Relaxed structures from a DFT study of interstitial H in amorphous In-Sn-Zn oxide (In:Sn:Zn = 1:1:1)

They can include metastable forms and reference structures, such as a clean host or a free molecule. Learned potentials proposed many of the starting structures, and made any amorphous part.

A periodic cell (HIn20O90Sn20Zn20, charge -1), relaxed in r2SCAN:
151
Lattice="12.3574 0 0 0 12.3574 0 0 0 12.3574" pbc="T T T"
In 10.271 7.687 0.105
Zn 6.472 9.208 0.06
O 11.635 1.061 0.198
O 0.077 7.532 0.175
O 11.754 4.001 0.314
O 10.698 9.767 0.363
In 0.726 5.605 0.749
O 8.273 8.834 0.837
O 1.818 9.936 0.759
O 4.171 0.233 1.033
Sn 9.177 10.848 1.131
Zn 6.012 0.557 1.171
O 7.133 2.078 1.156
O 7.08 11.174 1.305
O 6.668 6.498 1.363
Sn 4.563 6.747 1.436
O 2.431 6.985 1.389
O 4.899 8.845 1.444
Zn 12.287 9.733 1.409
In 3.668 10.642 1.516
O 1.199 2.019 1.607
Zn 6.6 4.298 1.591
O 4.567 4.603 1.653
O 9.711 0.324 1.984
Sn 11.746 1.036 2.238
Zn 2.845 1.194 2.187
O 9.853 7.075 2.196
O 10.532 2.727 2.431
O 12.145 11.427 2.395
Sn 8.613 1.953 2.529
Sn 7.92 7.599 2.463
O 8.258 4.055 2.596
In 10.345 4.841 2.735
O 12.341 5.641 2.667
O 2.564 11.758 3.035
O 0.074 8.648 3.114
O 9.071 10.33 3.148
Zn 3.752 4.138 3.311
Sn 7.058 10.894 3.341
O 4.648 6.834 3.429
O 5.023 10.853 3.371
O 7.147 0.566 3.477
In 1.517 7.051 3.508
O 6.872 8.879 3.555
Zn 10.935 7.636 3.777
O 3.271 2.26 3.898
In 4.775 8.815 3.891
In 1.033 10.571 3.851
O 7.79 6.32 4.005
O 2.603 8.961 4.037
O 12.2 1.222 4.186
O 5.682 4.052 4.312
O 2.554 5.3 4.25
Zn 3.812 11.949 4.506
O 8.763 2.322 4.559
Zn 7.722 4.009 4.571
O 10.323 5.934 4.668
Zn 5.866 5.965 4.651
H 11.192 3.526 5.057
In 9.824 10.499 5.13
In 1.409 2.034 5.24
Zn 10.628 1.961 5.316
O 9.926 8.413 5.429
O 11.944 10.361 5.375
O 7.472 10.907 5.403
In 7.686 0.781 5.55
O 0.672 6.808 5.543
In 4.712 2.721 5.618
Zn 11.763 5.08 5.676
O 2.09 11.707 5.743
O 9.693 0.104 5.798
Sn 8.655 6.731 5.836
Zn 2.772 8.979 5.99
O 4.783 9.403 5.983
O 4.985 12.321 5.977
O 6.561 7.08 6.068
O 1.022 3.914 6.201
O 8.167 4.814 6.267
Sn 2.368 5.489 6.266
O 3.559 7.141 6.281
Zn 12.04 8.371 6.339
O 6.53 2.191 6.543
O 3.006 1.935 6.589
O 0.064 1.128 6.88
Sn 6.058 10.753 6.881
O 4.067 4.354 6.951
Sn 0.452 11.421 6.957
O 1.336 9.411 7.121
Sn 5.177 7.737 7.338
O 10.043 2.361 7.417
In 3.327 0.097 7.49
O 11.104 4.96 7.545
Zn 10.121 0.332 7.711
O 9.053 7.091 7.829
O 11.102 10.947 7.865
O 7.247 12.053 7.925
In 12.006 3.003 7.984
In 8.668 3.824 7.97
O 6.536 9.123 8.031
O 1.724 6.068 8.107
Zn 3.134 3.01 8.325
O 11.813 8.025 8.326
O 4.694 11.153 8.346
In 6.152 1.462 8.502
Zn 5.33 4.649 8.579
O 1.639 11.818 8.568
O 3.809 8.552 8.722
O 5.742 6.498 8.801
In 1.652 8.116 8.753
Sn 10.724 6.391 8.905
O 4.136 1.456 8.981
O 1.38 3.292 9.047
O 6.837 3.401 9.064
In 7.965 8.156 9.307
O 9.276 0.581 9.399
O 8.903 10.013 9.456
O 9.341 4.94 9.617
In 11.006 9.742 9.626
O 3.713 4.466 9.768
Sn 1.698 5.068 9.884
Sn 4.464 10.06 9.97
Sn 7.83 11.575 9.994
O 11.539 2.524 10.333
O 11.961 5.391 10.252
O 10.075 7.82 10.329
O 6.641 0.752 10.437
O 1.05 9.519 10.391
O 1.967 6.942 10.535
Zn 4.969 7.169 10.452
Sn 1.314 11.586 10.524
O 11.672 11.643 10.512
O 6.285 10.355 10.777
O 3.317 11.422 10.863
Sn 10.358 0.89 11.036
Zn 3.856 0.962 11.017
O 6.891 7.651 11.011
O 1.81 1.097 11.162
Sn 10.4 4.202 11.183
In 7.082 2.577 11.353
O 3.897 8.763 11.375
O 9.198 2.583 11.537
O 8.973 11.861 11.736
O 4.924 2.288 11.777
In 4.269 4.183 11.837
O 1.908 4.21 11.858
O 6.557 4.467 11.934
Zn 7.595 6.058 11.855
O 4.293 6.234 11.916
Sn 0.664 2.481 12.026
Sn 1.956 8.297 11.99
O 9.492 5.679 12.279

A periodic cell (HIn20O90Sn20Zn20, charge -1), relaxed in HSE06:
151
Lattice="12.3574 0 0 0 12.3574 0 0 0 12.3574" pbc="T T T"
Zn 6.483 9.199 0.045
In 10.276 7.691 0.105
O 11.618 1.068 0.202
O 0.078 7.524 0.167
O 11.752 4.004 0.298
O 10.684 9.761 0.415
In 0.714 5.605 0.741
O 8.27 8.828 0.846
O 1.827 9.915 0.777
O 4.184 0.221 1.074
Sn 9.17 10.854 1.142
O 7.146 2.067 1.168
Zn 6.024 0.542 1.263
O 7.097 11.161 1.324
O 6.666 6.501 1.354
Sn 4.559 6.757 1.424
O 2.431 6.978 1.375
O 4.891 8.842 1.436
Zn 12.294 9.762 1.422
In 3.666 10.635 1.526
O 1.188 1.997 1.591
Zn 6.615 4.328 1.587
O 4.568 4.622 1.647
O 9.714 0.328 1.986
Sn 11.747 1.04 2.238
Zn 2.835 1.182 2.206
O 9.843 7.06 2.188
O 10.532 2.727 2.425
O 12.161 11.446 2.426
Sn 8.625 1.957 2.523
Sn 7.919 7.583 2.452
O 8.27 4.051 2.608
O 12.345 5.639 2.658
In 10.365 4.826 2.8
O 2.567 11.733 3.047
O 0.079 8.65 3.126
O 9.072 10.352 3.162
Zn 3.751 4.165 3.31
O 4.664 6.842 3.41
O 5.034 10.828 3.37
Sn 7.063 10.87 3.35
O 7.137 0.543 3.457
In 1.508 7.052 3.505
O 6.877 8.866 3.538
Zn 10.91 7.658 3.765
O 3.252 2.293 3.898
In 4.78 8.806 3.891
In 1.037 10.559 3.868
O 7.794 6.33 4.007
O 2.608 8.949 4.048
O 12.202 1.263 4.176
O 5.673 4.058 4.334
O 2.561 5.332 4.263
O 8.751 2.298 4.544
Zn 3.81 11.895 4.519
Zn 7.713 3.994 4.58
Zn 5.875 5.977 4.644
O 10.323 5.958 4.676
H 11.181 3.557 5.01
In 9.826 10.499 5.134
In 1.401 2.055 5.237
Zn 10.623 1.969 5.313
O 9.895 8.423 5.418
O 11.944 10.354 5.389
O 7.448 10.91 5.407
In 7.671 0.763 5.52
O 0.685 6.819 5.547
In 4.686 2.73 5.615
Zn 11.765 5.106 5.692
O 2.075 11.685 5.744
O 9.667 0.089 5.809
Sn 8.653 6.737 5.834
Zn 2.782 8.949 5.999
O 4.799 9.378 5.983
O 4.964 12.273 5.99
O 6.575 7.069 6.079
O 1.03 3.923 6.197
O 8.197 4.816 6.26
Sn 2.364 5.498 6.272
O 3.577 7.125 6.305
Zn 12.07 8.38 6.36
O 6.49 2.139 6.505
O 2.995 1.908 6.571
O 0.045 1.128 6.872
Sn 6.049 10.742 6.893
O 4.033 4.334 6.951
Sn 0.457 11.426 6.955
O 1.359 9.41 7.144
Sn 5.193 7.733 7.341
O 10.048 2.386 7.423
In 3.334 0.086 7.483
O 11.129 4.981 7.555
Zn 10.139 0.349 7.706
O 9.065 7.094 7.829
O 11.126 10.956 7.872
In 12.003 3.021 7.97
In 8.673 3.843 7.97
O 6.551 9.114 8.017
O 7.217 12.036 7.952
O 1.738 6.075 8.116
Zn 3.11 2.997 8.314
O 11.822 8.028 8.338
O 4.663 11.113 8.338
In 6.163 1.469 8.49
Zn 5.31 4.643 8.574
O 1.634 11.842 8.555
O 5.729 6.483 8.785
In 1.667 8.117 8.77
O 3.839 8.531 8.755
Sn 10.733 6.401 8.913
O 4.149 1.453 8.951
O 1.361 3.309 9.034
O 6.839 3.403 9.011
In 7.983 8.172 9.294
O 9.298 0.556 9.402
O 8.902 10.023 9.463
O 9.366 4.936 9.602
In 11.001 9.752 9.611
O 3.695 4.455 9.775
Sn 1.694 5.069 9.885
Sn 4.455 10.068 9.985
Sn 7.832 11.583 9.995
O 11.962 5.393 10.246
O 11.537 2.52 10.348
O 10.093 7.841 10.325
O 6.667 0.774 10.418
Zn 4.951 7.184 10.426
O 1.077 9.529 10.394
O 1.965 6.939 10.545
Sn 1.312 11.594 10.5
O 11.678 11.627 10.53
O 6.277 10.37 10.77
O 3.306 11.438 10.846
Sn 10.356 0.89 11.039
Zn 3.84 0.986 10.989
O 6.896 7.658 10.975
O 1.786 1.098 11.154
Sn 10.4 4.203 11.177
In 7.076 2.557 11.386
O 3.879 8.779 11.381
O 9.195 2.587 11.511
O 8.977 11.858 11.74
O 4.911 2.3 11.767
In 4.275 4.194 11.835
Zn 7.586 6.06 11.828
O 1.89 4.208 11.853
O 6.569 4.452 11.931
O 4.326 6.236 11.91
Sn 0.649 2.479 12.023
Sn 1.951 8.297 11.994
O 9.493 5.704 12.227

A periodic cell (HIn20O90Sn20Zn20, charge -1), relaxed in r2SCAN:
151
Lattice="12.3574 0 0 0 12.3574 0 0 0 12.3574" pbc="T T T"
O 9.534 5.652 0.072
Zn 6.513 9.223 0.068
O 11.65 1.069 0.203
O 0.091 7.582 0.222
In 10.275 7.709 0.183
O 11.735 3.982 0.402
O 10.728 9.807 0.35
In 0.728 5.627 0.722
O 1.868 9.92 0.788
O 8.311 8.841 0.866
O 4.233 0.206 1.026
Zn 6.064 0.548 1.221
O 7.161 2.084 1.213
Sn 9.208 10.868 1.157
O 7.122 11.166 1.339
O 6.719 6.513 1.388
Sn 4.618 6.758 1.426
O 2.464 6.984 1.396
O 4.936 8.838 1.413
Zn 12.316 9.701 1.419
In 3.703 10.636 1.548
O 1.246 2.031 1.607
Zn 6.669 4.301 1.581
O 4.653 4.632 1.616
O 9.745 0.326 2.035
Zn 2.923 1.199 2.115
Sn 11.801 1.04 2.234
O 9.886 7.119 2.26
O 12.205 11.449 2.336
Sn 7.951 7.611 2.505
Sn 8.645 1.955 2.611
O 10.61 2.691 2.592
O 8.326 4.07 2.586
In 10.364 4.853 2.601
O 12.355 5.678 2.652
O 2.606 11.808 3.062
O 0.091 8.68 3.161
O 9.094 10.297 3.185
Zn 3.927 4.292 3.314
O 4.657 6.809 3.435
O 5.044 10.823 3.376
Sn 7.083 10.874 3.382
O 7.175 0.531 3.525
In 1.56 7.077 3.493
O 6.87 8.86 3.591
O 3.435 2.374 3.734
Zn 11.029 7.54 3.821
In 1.058 10.614 3.841
In 4.772 8.793 3.923
O 2.627 8.971 4.02
O 0.206 1.21 4.147
O 7.833 6.335 4.07
O 2.526 5.223 4.23
O 5.719 4.118 4.367
Zn 3.845 11.92 4.522
O 8.685 2.356 4.607
Zn 7.742 4.062 4.593
O 10.353 5.818 4.662
Zn 5.908 6.03 4.708
In 1.621 2.537 4.815
In 9.816 10.414 5.186
O 11.897 10.77 5.256
Zn 11.111 1.19 5.395
O 7.503 10.867 5.441
O 0.685 6.779 5.524
O 10.089 8.336 5.522
In 7.687 0.81 5.609
In 4.737 2.723 5.615
H 10.002 3.203 5.704
Zn 11.738 5.084 5.763
O 9.643 0.033 5.926
O 10.953 3.072 5.867
Sn 8.703 6.67 5.917
O 2.218 11.38 5.851
Zn 2.766 9.159 6.007
O 4.811 9.437 5.992
O 5.021 12.351 5.96
O 1.014 3.984 6.157
O 6.596 7.085 6.154
O 3.566 7.197 6.213
Sn 2.365 5.564 6.252
O 2.903 1.902 6.399
O 8.248 4.764 6.355
Zn 11.938 8.132 6.506
O 6.497 2.212 6.592
O 4.001 4.339 6.931
Sn 6.075 10.78 6.906
Sn 0.457 11.245 7.008
O 1.168 9.255 7.051
O 12.005 0.871 7.22
Sn 5.14 7.776 7.343
In 3.306 0.116 7.425
O 11.14 5.008 7.656
O 11.101 10.604 7.849
Zn 10.211 12.354 7.843
In 11.874 2.983 7.945
O 9.065 7.133 7.893
O 7.267 12.082 7.938
In 8.595 3.689 8.128
O 1.766 6.089 8.112
O 6.483 9.153 8.104
Zn 3.024 3.011 8.203
O 4.738 11.271 8.367
In 6.093 1.471 8.528
O 11.832 7.922 8.49
Zn 5.227 4.657 8.603
O 3.715 8.714 8.604
O 1.674 11.73 8.554
O 5.6 6.521 8.813
In 1.649 8.117 8.788
O 4.046 1.498 8.907
O 1.292 3.311 8.944
Sn 10.667 6.37 9.038
O 6.675 3.42 9.161
In 7.963 8.214 9.338
O 9.305 0.641 9.355
O 8.928 10.053 9.495
O 9.266 4.99 9.749
O 3.632 4.423 9.774
In 11.032 9.678 9.761
Sn 1.654 5.05 9.865
Sn 4.475 10.101 9.937
Sn 7.83 11.604 10.006
O 6.63 0.763 10.448
O 11.526 2.553 10.36
O 11.944 5.388 10.37
O 10.026 7.826 10.433
O 1.026 9.534 10.43
O 11.67 11.685 10.443
Zn 5.008 7.196 10.498
Sn 1.318 11.603 10.518
O 1.937 6.926 10.56
O 6.295 10.362 10.784
O 3.321 11.443 10.861
Sn 10.366 0.908 11.038
Zn 3.84 0.996 10.969
O 6.919 7.641 11.033
O 1.802 1.121 11.136
Sn 10.384 4.19 11.254
O 3.909 8.754 11.298
In 7.06 2.58 11.382
O 9.186 2.567 11.577
O 8.984 11.893 11.744
O 4.902 2.294 11.787
In 4.276 4.199 11.817
O 1.882 4.213 11.855
O 6.582 4.485 11.945
Zn 7.657 6.053 11.862
O 4.282 6.245 11.917
Sn 0.67 2.497 12.037
Sn 1.994 8.293 12.003

A periodic cell (HIn20O90Sn20Zn20, charge -1), relaxed in HSE06:
151
Lattice="12.3574 0 0 0 12.3574 0 0 0 12.3574" pbc="T T T"
O 9.529 5.679 0.034
Zn 6.524 9.21 0.059
O 11.627 1.071 0.215
O 0.091 7.577 0.207
In 10.276 7.713 0.185
O 11.729 3.989 0.384
O 10.71 9.801 0.407
In 0.716 5.627 0.694
O 1.881 9.902 0.801
O 8.311 8.821 0.88
O 4.253 0.195 1.096
O 7.173 2.083 1.213
Sn 9.195 10.866 1.17
O 7.131 11.133 1.349
Zn 6.078 0.538 1.379
O 6.725 6.499 1.374
Sn 4.62 6.764 1.409
O 2.472 6.989 1.366
O 4.938 8.833 1.393
Zn 12.329 9.738 1.421
O 1.226 2.002 1.603
Zn 6.677 4.322 1.58
O 4.642 4.644 1.609
In 3.703 10.624 1.564
O 9.739 0.326 2.039
Zn 2.909 1.185 2.139
Sn 11.795 1.038 2.238
O 9.882 7.104 2.257
O 12.208 11.462 2.376
Sn 7.95 7.581 2.498
Sn 8.665 1.969 2.57
O 10.609 2.7 2.558
O 8.339 4.066 2.613
O 0.012 5.671 2.626
In 10.383 4.858 2.672
O 0.101 8.679 3.147
O 2.595 11.784 3.077
O 9.087 10.318 3.196
Zn 3.895 4.302 3.303
O 4.737 6.821 3.403
O 5.039 10.774 3.378
Sn 7.074 10.831 3.379
O 7.101 0.494 3.468
In 1.548 7.093 3.469
O 6.881 8.835 3.581
O 3.377 2.409 3.761
Zn 11.011 7.574 3.82
In 4.779 8.769 3.944
In 1.052 10.598 3.864
O 2.636 8.969 4.038
O 7.868 6.336 4.078
O 0.099 1.229 4.172
O 2.599 5.374 4.209
O 5.734 4.094 4.363
Zn 3.834 11.852 4.537
O 8.708 2.257 4.561
Zn 7.759 3.984 4.63
O 10.392 5.836 4.668
Zn 5.948 6.007 4.686
In 1.582 2.425 4.881
In 9.812 10.407 5.178
O 11.902 10.624 5.294
Zn 10.931 1.331 5.371
O 7.465 10.865 5.433
In 7.638 0.759 5.543
O 0.716 6.847 5.528
O 10.059 8.337 5.518
In 4.709 2.75 5.61
Zn 11.823 5.159 5.777
O 2.159 11.452 5.836
O 9.6 0.004 5.913
O 10.961 3.187 5.88
H 10.043 3.489 5.895
Sn 8.726 6.64 5.923
O 1.091 4.027 6.047
Zn 2.764 9.075 6.018
O 4.822 9.405 6.002
O 4.998 12.287 5.975
Sn 2.396 5.582 6.229
O 6.624 7.021 6.173
O 3.61 7.188 6.233
O 8.358 4.713 6.347
O 2.918 1.879 6.408
O 6.463 2.148 6.53
Zn 11.969 8.213 6.511
O 3.994 4.328 6.922
Sn 6.062 10.757 6.92
Sn 0.44 11.293 6.994
O 1.226 9.307 7.109
O 11.955 0.892 7.157
Sn 5.181 7.753 7.35
In 3.311 0.094 7.425
O 11.228 5.098 7.655
Zn 10.198 0.023 7.82
O 9.082 7.138 7.888
O 11.116 10.636 7.863
In 11.73 3.004 8.01
O 7.235 12.055 7.961
O 1.807 6.103 8.1
O 6.523 9.129 8.07
Zn 2.976 2.995 8.189
In 8.666 3.628 8.174
O 4.702 11.216 8.361
In 6.112 1.473 8.5
O 11.849 7.957 8.497
O 1.638 11.808 8.541
Zn 5.216 4.635 8.603
O 3.769 8.662 8.655
O 5.597 6.491 8.807
In 1.672 8.114 8.801
O 4.066 1.496 8.872
O 1.226 3.345 8.872
Sn 10.689 6.398 9.039
O 6.695 3.405 9.112
In 7.988 8.219 9.327
O 9.315 0.588 9.38
O 8.923 10.054 9.514
O 9.3 5.016 9.74
In 11.033 9.693 9.74
O 3.599 4.392 9.767
Sn 1.634 5.047 9.836
Sn 4.458 10.102 9.96
Sn 7.824 11.601 10.014
O 6.641 0.773 10.421
O 11.526 2.544 10.397
O 11.948 5.391 10.366
O 10.056 7.852 10.431
O 1.062 9.55 10.43
Zn 4.992 7.213 10.471
Sn 1.313 11.616 10.493
O 11.674 11.666 10.485
O 1.934 6.916 10.563
O 6.283 10.364 10.772
O 3.307 11.464 10.839
Zn 3.822 1.028 10.914
O 6.925 7.646 10.998
Sn 10.354 0.903 11.052
O 1.776 1.125 11.135
Sn 10.377 4.202 11.253
O 3.888 8.764 11.312
In 7.039 2.555 11.399
O 9.176 2.575 11.546
O 4.878 2.305 11.772
O 1.857 4.204 11.837
In 4.266 4.206 11.81
Zn 7.646 6.045 11.829
O 8.977 11.889 11.76
O 6.591 4.461 11.94
O 4.323 6.239 11.905
Sn 0.647 2.494 12.044
Sn 1.986 8.292 12.001
